Computed values

With r2SCAN-D4//PBE0-D3(BJ), we obtain for gaseous RuHCl2 a spin-state splitting EBS-doublet − E_quartet of 51.3 kJ mol⁻¹.

With ωB97M-V//PBE0-D3(BJ), we obtain for gaseous TaF2 (remark: a ground state's spin is unsure) a spin-state splitting EBS-doublet − E_quartet of 0.3 kJ mol⁻¹.

With ωB97M-V//PBE0-D3(BJ), we obtain for gaseous TaH2 a spin-state splitting EBS-doublet − E_quartet of 15.0 kJ mol⁻¹.

Calculations on gaseous ZrH with ωB97M-V//PBE0-D3(BJ) (remark: spin-orbit coupling is treated only roughly; a ground state's spin is unsure) yield a spin-state splitting EBS-doublet − E_quartet of 7.2 kJ mol⁻¹.

Calculations on gaseous TaCl2 with ωB97M-V//PBE0-D3(BJ) (remark: a ground state's spin is unsure) yield a spin-state splitting EBS-doublet − E_quartet of 0.9 kJ mol⁻¹.

With PBE0-D3(BJ), we obtain for gaseous TiF a spin-state splitting EBS-doublet − E_quartet of 46.9 kJ mol⁻¹.

With r2SCAN-D4//PBE0-D3(BJ), we obtain for gaseous Mo(acac)3 (acac: acetylacetonato) a spin-state splitting EBS-doublet − E_quartet of 50.7 kJ mol⁻¹.

With ωB97M-V//PBE0-D3(BJ), we obtain for gaseous VCp2 a spin-state splitting EBS-doublet − E_quartet of 72.5 kJ mol⁻¹.

With r2SCAN-D4//PBE0-D3(BJ), we obtain for gaseous IrHF5 a spin-state splitting EBS-doublet − E_quartet of 44.3 kJ mol⁻¹.

With PBE0-D3(BJ), we obtain for gaseous CoO an energy of the broken-symmetry doublet relative to the quartet of 66.3 kJ/mol.

With ωB97M(2)//PBE0-D3(BJ), we obtain for gaseous RhBr2 a spin-state splitting EBS-doublet − E_quartet of 40.4 kJ mol⁻¹.

Calculations on gaseous WOBr with ωB97M(2)//PBE0-D3(BJ) yield an energy of the broken-symmetry doublet relative to the quartet of 53.0 kJ/mol.

Calculations on gaseous RhF4 with PBE0-D3(BJ) yield an energy of the broken-symmetry doublet relative to the quartet of 56.7 kJ/mol.

With ωB97M-V//PBE0-D3(BJ), we obtain for gaseous TaI2 (remark: a ground state's spin is unsure) a spin-state splitting EBS-doublet − E_quartet of 7.8 kJ mol⁻¹.

Calculations on gaseous Co(nacnac)2 (nacnac: N,N'-dimethyl-2,4-pentanediiminato) with r2SCAN-D4//PBE0-D3(BJ) yield a spin-state splitting EBS-doublet − E_quartet of 33.1 kJ mol⁻¹.

With r2SCAN-D4//PBE0-D3(BJ), we obtain for gaseous IrI2 (remark: spin-orbit coupling is treated only roughly) a spin-state splitting EBS-doublet − E_quartet of 41.7 kJ mol⁻¹.

Calculations on gaseous WOF with ωB97M-V//PBE0-D3(BJ) yield an energy of the broken-symmetry doublet relative to the quartet of 41.1 kJ/mol.

With PBE0-D3(BJ), we obtain for gaseous CoCl2(PMe3) (remark: a ground state's spin is unsure) a spin-state splitting EBS-doublet − E_quartet of 44.1 kJ mol⁻¹.

With PBE0-D3(BJ), we obtain for gaseous ReF4 a spin-state splitting EBS-doublet − E_quartet of 34.2 kJ mol⁻¹.

With r2SCAN-D4//PBE0-D3(BJ), we obtain for gaseous RuHI2 a spin-state splitting EBS-doublet − E_quartet of 43.9 kJ mol⁻¹.

Calculations on gaseous WF3 with r2SCAN-D4//PBE0-D3(BJ) yield a spin-state splitting EBS-doublet − E_quartet of 18.5 kJ mol⁻¹.

Calculations on gaseous WI3 with PBE0-D3(BJ) yield a spin-state splitting EBS-doublet − E_quartet of 62.9 kJ mol⁻¹.

With r2SCAN-D4//PBE0-D3(BJ), we obtain for gaseous MoBr3 a spin-state splitting EBS-doublet − E_quartet of 52.8 kJ mol⁻¹.

With r2SCAN-D4//PBE0-D3(BJ), we obtain for gaseous WOCl an energy of the broken-symmetry doublet relative to the quartet of 35.9 kJ/mol.